Calculated properties

[r2SCAN] Y2ZnS4 (Pnma, no. 62), T = 300 K: phonon frequency at 50% of cumulative κ_lat (grain size 100 nm) = 52 1/cm, phonon frequency at 90% of cumulative κ_lat (grain size 100 nm) = 148 1/cm
[r2SCAN+U] GdV(PO4)2 (C2, no. 5), T = 600 K: phonon frequency at 50% of cumulative κ_lat (grain size 100 nm) = 81 1/cm, phonon frequency at 90% of cumulative κ_lat (grain size 100 nm) = 483 1/cm
[r2SCAN+rVV10] Sr3BiN (Pm-3m, no. 221), T = 600 K: phonon frequency at 50% of cumulative κ_lat (grain size 100 nm) = 74 1/cm, phonon frequency at 90% of cumulative κ_lat (grain size 100 nm) = 296 1/cm
[r2SCAN] Zr3O (P6322, no. 182), T = 600 K: phonon frequency at 50% of cumulative κ_lat (grain size 100 nm) = 98 1/cm, phonon frequency at 90% of cumulative κ_lat (grain size 100 nm) = 162 1/cm
[r2SCAN] CuNb2O6 (Pbcn, no. 60), T = 600 K: phonon frequency at 50% of cumulative κ_lat (grain size 100 nm) = 83 1/cm, phonon frequency at 90% of cumulative κ_lat (grain size 100 nm) = 319 1/cm
[r2SCAN] monoclinic SrAl2Si2O8 (C2/c, no. 15), T = 300 K: phonon frequency at 50% of cumulative κ_lat (grain size 100 nm) = 120 1/cm, phonon frequency at 90% of cumulative κ_lat (grain size 100 nm) = 547 1/cm
[r2SCAN] spinel MnSc2Se4, T = 600 K: phonon frequency at 50% of cumulative κ_lat (grain size 100 nm) = 47 1/cm, phonon frequency at 90% of cumulative κ_lat (grain size 100 nm) = 139 1/cm
[r2SCAN] double perovskite Ca2MgTeO6, T = 600 K: phonon frequency at 50% of cumulative κ_lat (grain size 100 nm) = 89 1/cm, phonon frequency at 90% of cumulative κ_lat (grain size 100 nm) = 252 1/cm
[r2SCAN+rVV10] Ga2SiTe (I-42d, no. 122), T = 300 K: phonon frequency at 50% of cumulative κ_lat (grain size 100 nm) = 62 1/cm, phonon frequency at 90% of cumulative κ_lat (grain size 100 nm) = 127 1/cm
[r2SCAN+U] BiNi2BP2O10 (P21/m), at 600 K: phonon frequency at 50% of cumulative κ_lat (grain size 100 nm) = 63 1/cm, phonon frequency at 90% of cumulative κ_lat (grain size 100 nm) = 363 1/cm
[r2SCAN] Ca2ZrTiGe2O10 (P-1), at 600 K: phonon frequency at 50% of cumulative κ_lat (grain size 100 nm) = 101 1/cm, phonon frequency at 90% of cumulative κ_lat (grain size 100 nm) = 539 1/cm
[r2SCAN+U] Mg3MnO2(BO3)2 (C2/m, no. 12), T = 600 K: phonon frequency at 50% of cumulative κ_lat (grain size 100 nm) = 159 1/cm, phonon frequency at 90% of cumulative κ_lat (grain size 100 nm) = 331 1/cm
[r2SCAN] SrCaO2 (R-3m), at 300 K: phonon frequency at 50% of cumulative κ_lat (grain size 100 nm) = 114 1/cm, phonon frequency at 90% of cumulative κ_lat (grain size 100 nm) = 279 1/cm
[r2SCAN] Rb2Tl2PdO6 (C2/m), at 600 K: phonon frequency at 50% of cumulative κ_lat (grain size 100 nm) = 52 1/cm, phonon frequency at 90% of cumulative κ_lat (grain size 100 nm) = 225 1/cm
[r2SCAN] GdO2 (C2/m, no. 12), T = 300 K: phonon frequency at 50% of cumulative κ_lat (grain size 100 nm) = 94 1/cm, phonon frequency at 90% of cumulative κ_lat (grain size 100 nm) = 199 1/cm
[r2SCAN] YbB2O4 (Pbcn), at 300 K: phonon frequency at 50% of cumulative κ_lat (grain size 100 nm) = 396 1/cm, phonon frequency at 90% of cumulative κ_lat (grain size 100 nm) = 832 1/cm
[r2SCAN] AgGaSiS4 (I-4), at 600 K: phonon frequency at 50% of cumulative κ_lat (grain size 100 nm) = 40 1/cm, phonon frequency at 90% of cumulative κ_lat (grain size 100 nm) = 112 1/cm
[r2SCAN+U] CoAl4B2O10 (P21/c, no. 14), T = 600 K: phonon frequency at 50% of cumulative κ_lat (grain size 100 nm) = 125 1/cm, phonon frequency at 90% of cumulative κ_lat (grain size 100 nm) = 427 1/cm
[r2SCAN] LiZnSb (F-43m), at 300 K: phonon frequency at 50% of cumulative κ_lat (grain size 100 nm) = 59 1/cm, phonon frequency at 90% of cumulative κ_lat (grain size 100 nm) = 96 1/cm
[r2SCAN+U] PdVF6 (P-1), at 300 K: phonon frequency at 50% of cumulative κ_lat (grain size 100 nm) = 58 1/cm, phonon frequency at 90% of cumulative κ_lat (grain size 100 nm) = 153 1/cm
[r2SCAN+rVV10] CsCuS (Cmcm, no. 63), T = 300 K: phonon frequency at 50% of cumulative κ_lat (grain size 100 nm) = 35 1/cm, phonon frequency at 90% of cumulative κ_lat (grain size 100 nm) = 281 1/cm
[r2SCAN+rVV10] CoCrS2 (P-4m2), at 600 K: phonon frequency at 50% of cumulative κ_lat (grain size 100 nm) = 68 1/cm, phonon frequency at 90% of cumulative κ_lat (grain size 100 nm) = 147 1/cm
[r2SCAN] Ta2Co2GaSb (I-42d), at 600 K: phonon frequency at 50% of cumulative κ_lat (grain size 100 nm) = 81 1/cm, phonon frequency at 90% of cumulative κ_lat (grain size 100 nm) = 172 1/cm
[r2SCAN+U] Sr2MnTiO6 (Fm-3m, no. 225), T = 600 K: phonon frequency at 50% of cumulative κ_lat (grain size 100 nm) = 179 1/cm, phonon frequency at 90% of cumulative κ_lat (grain size 100 nm) = 385 1/cm